Ba2GeBi5 (I4mm) by r²SCAN+rVV10 -> ρ × λ (worst axis) 70.8 ×10⁻¹⁶ Ω m²
Sm3Pt7Sb4 (C2/m) by DFT-r2SCAN -> ρ × λ (worst axis) 40.3 ×10⁻¹⁶ Ω m²
SmAgAs2 (Pnma) by DFT-r2SCAN -> ρ × λ (worst axis) 553 ×10⁻¹⁶ Ω m²
Zr7In3 (C2/m) by DFT-r2SCAN -> ρ × λ (worst axis) 23.5 ×10⁻¹⁶ Ω m²